First-principles data

* NiAs-type CuSn: DFT-r2SCAN density of states within about 0.4 eV of the Fermi level 0.326 states/eV per atom
* Ga₅Ni₂La (Immm): r2SCAN+rVV10 density of states within about 0.4 eV of the Fermi level 0.319 states/eV per atom
* ZnCs₂F₅ (P4/mmm), neutral V_F defect (5-fold site), 32-atom simulation cell: DFT (LDA) density of states within about 0.4 eV of the Fermi level 0.508 states/eV per atom
* HfNbTi2O8 (Pmm2): BEEF-vdW density of states within about 0.4 eV of the Fermi level 0.466 states/eV per atom
* Cu₄La₃P₄ (Immm), neutral V_P defect (5-fold site), 33-atom simulation cell: DFT-HSE06 density of states within about 0.4 eV of the Fermi level 0.321 states/eV per atom
* Cu₂La₄O (I4/mmm), F_O defect, sublattice concentration 1/5: DFT-HSE06 density of states within about 0.4 eV of the Fermi level 0.668 states/eV per atom
* Sc8As4S3 (C2/m), Zr substituting for Sc (next to 2 As and 3 S), 1 in 16: vdW-DF2 density of states within about 0.4 eV of the Fermi level 0.463 states/eV per atom
* Al₉Ni₅Co (R3): BEEF-vdW density of states within about 0.4 eV of the Fermi level 0.360 states/eV per atom, energy of mixing from Co2Al3 and Ni2Al3 in the P-3m1 structure -5.981 meV/atom